{"formula": "trigonal Tl₂Ni₃PtSe₆", "sg": "P3̄m1", "xc": "r2SCAN meta-GGA", "principal EFG component Vzz at the Tl site [×10²¹ V/m²]": -14.2, "thallium electric field gradient (EFG) asymmetry parameter": 0.00, "principal EFG component Vzz at the Ni site [×10²¹ V/m²]": -7.60, "nickel electric field gradient (EFG) asymmetry parameter": 0.09, "modulus of the nickel nuclear quadrupole coupling e²Qq/h [MHz]": 29.8, "position of the highest-frequency peak in the nickel NQR spectrum [MHz]": 14.9}
{"formula": "tetragonal iron thiogallate", "sg": "I4̄2m", "xc": "r2SCAN meta-GGA", "principal EFG component Vzz at the S site [×10²¹ V/m²]": -9.93, "sulfur electric field gradient (EFG) asymmetry parameter": 0.61, "modulus of the sulfur nuclear quadrupole coupling e²Qq/h [MHz]": 16.7, "position of the highest-frequency peak in the sulfur NQR spectrum [MHz]": 8.84}
{"formula": "monoclinic ordered ScHf₁.₅Zr₀.₅N₃", "sg": "C2/m", "xc": "r2SCAN meta-GGA", "principal EFG component Vzz at the Sc site [×10²¹ V/m²]": -0.14, "scandium electric field gradient (EFG) asymmetry parameter": 0.76, "modulus of the scandium nuclear quadrupole coupling e²Qq/h [MHz]": 0.762, "position of the highest-frequency peak in the scandium NQR spectrum [MHz]": 0.153, "principal EFG component Vzz at the Zr site [×10²¹ V/m²]": 0.30, "zirconium electric field gradient (EFG) asymmetry parameter": 0.98}
{"formula": "GdNi5Si3", "sg": "Pnma", "xc": "r2SCAN meta-GGA", "principal EFG component Vzz at the Gd site [×10²¹ V/m²]": 4.80, "gadolinium electric field gradient (EFG) asymmetry parameter": 0.09, "modulus of the gadolinium nuclear quadrupole coupling e²Qq/h [MHz]": 147, "position of the highest-frequency peak in the gadolinium NQR spectrum [MHz]": 73.8}
{"formula": "monoclinic TlCr₂Cl₆", "sg": "P2₁/m", "xc": "r²SCAN+U+rVV10", "principal EFG component Vzz at the Tl site [×10²¹ V/m²]": -6.44, "thallium electric field gradient (EFG) asymmetry parameter": 0.49, "principal EFG component Vzz at the Cr site [×10²¹ V/m²]": 4.65, "chromium electric field gradient (EFG) asymmetry parameter": 0.47, "modulus of the chromium nuclear quadrupole coupling e²Qq/h [MHz]": 16.9, "position of the highest-frequency peak in the chromium NQR spectrum [MHz]": 8.74}
{"formula": "monoclinic La₈Ir₄Ag", "sg": "C2/m", "xc": "r2SCAN meta-GGA", "principal EFG component Vzz at the Ag site [×10²¹ V/m²]": 6.47, "silver electric field gradient (EFG) asymmetry parameter": 0.46}
{"formula": "monoclinic Rh₂Pd₃Pt₂", "sg": "C2/m", "xc": "r2SCAN meta-GGA", "principal EFG component Vzz at the Rh site [×10²¹ V/m²]": -0.93, "rhodium electric field gradient (EFG) asymmetry parameter": 0.06}
{"formula": "monoclinic C₁₅H₁₄N₂O₄", "sg": "C2/c", "xc": "r²SCAN+rVV10", "principal EFG component Vzz at the N site [×10²¹ V/m²]": -10.1, "nitrogen electric field gradient (EFG) asymmetry parameter": 0.40, "modulus of the nitrogen nuclear quadrupole coupling e²Qq/h [MHz]": 5.00, "position of the highest-frequency peak in the nitrogen NQR spectrum [MHz]": 4.25}
{"formula": "orthorhombic Sr₂CoFeO₆", "sg": "Cmmm", "xc": "r²SCAN+U", "principal EFG component Vzz at the Sr site [×10²¹ V/m²]": -1.34, "strontium electric field gradient (EFG) asymmetry parameter": 0.36, "modulus of the strontium nuclear quadrupole coupling e²Qq/h [MHz]": 9.88, "position of the highest-frequency peak in the strontium NQR spectrum [MHz]": 1.63, "principal EFG component Vzz at the Co site [×10²¹ V/m²]": 12.3, "cobalt electric field gradient (EFG) asymmetry parameter": 0.09}
{"formula": "monoclinic Li₄RhZrO₆", "sg": "C2", "xc": "r2SCAN meta-GGA", "principal EFG component Vzz at the Rh site [×10²¹ V/m²]": -16.5, "rhodium electric field gradient (EFG) asymmetry parameter": 0.02, "principal EFG component Vzz at the Zr site [×10²¹ V/m²]": 2.38, "zirconium electric field gradient (EFG) asymmetry parameter": 0.41, "modulus of the zirconium nuclear quadrupole coupling e²Qq/h [MHz]": 10.1, "position of the highest-frequency peak in the zirconium NQR spectrum [MHz]": 2.94}
{"formula": "trigonal Rb₃MgHg₂Cl₉", "sg": "P3̄m1", "xc": "r²SCAN+rVV10", "principal EFG component Vzz at the Mg site [×10²¹ V/m²]": 0.078, "magnesium electric field gradient (EFG) asymmetry parameter": 0.00, "modulus of the magnesium nuclear quadrupole coupling e²Qq/h [MHz]": 0.373, "position of the highest-frequency peak in the magnesium NQR spectrum [MHz]": 0.112}
{"formula": "orthorhombic Y₃GaSi", "sg": "Cmmm", "xc": "r2SCAN meta-GGA", "principal EFG component Vzz at the Ga site [×10²¹ V/m²]": -3.99, "gallium electric field gradient (EFG) asymmetry parameter": 0.43, "modulus of the gallium nuclear quadrupole coupling e²Qq/h [MHz]": 16.5, "position of the highest-frequency peak in the gallium NQR spectrum [MHz]": 8.49, "principal EFG component Vzz at the Si site [×10²¹ V/m²]": 2.88, "silicon electric field gradient (EFG) asymmetry parameter": 0.43}